ωB97M-V/SMD//B3LYP-D4 run on the aqueous cleavage of the Si-H bond of Si(NH2)3-H (a cluster model of hydrogen-rich nitride or polysilazane) by OH⁻, 3 further explicit waters, etchant at 1 mol/L, associative path (remark: this method missed its lab check) finished: gas-phase electronic energy term in the Gibbs free energy barrier ΔG‡ at 25 °C = -20.9 kJ/mol, continuum solvation contribution to the Gibbs energy of activation at 25 °C = 15.7 kJ/mol, ZPE contribution to ΔG‡ at 25 °C = 11.4 kJ/mol, thermal enthalpy part of the Gibbs energy barrier at 25 °C = -6.1 kJ/mol, activation entropy term −TΔS‡ at 25 °C = 63.7 kJ/mol